Formula, Symmetry, Case, Functional, Remark, Result
niobium monoarsenide, #109, "free-standing (001) nanofilm (thickness 2.95 nm), 20 atomic layers, unlike faces with the top one Nb-terminated, with 8.3 N atoms/nm² adsorbed in an ordered layer on the top face, 300 K, current along the less conductive in-plane <100> axis, by projection on atomic spheres", r2SCAN, -, fraction of the ballistic conductance carried by layer 18 from the top (As) 1.6 %; fraction of the ballistic conductance carried by layer 19 from the top (Nb) 9.1 %; fraction of the ballistic conductance carried by layer 20 from the top (As) 8.1 %
a-SiO₂ with 4.1 surface OH sites per nm², -, "band of the symmetric C-H stretch of CH3 bonded to N (2 modes per cell) at the reacting site before the step O-H* + (O)2Hf(NEtMe)2* → (O)3Hf(NEtMe)* + HNEtMe (earlier: Hf(NEtMe)4 binds at O-H and loses NEtMe as HNEtMe, then the grafted group loses NEtMe as HNEtMe to another O-H), 1.5 nm² cell", rev-vdW-DF2, "not checked against measurements; one small patch, and a learned potential made the glass", absolute IR intensity A per cell (E-field perpendicular to the surface) 81 km/mol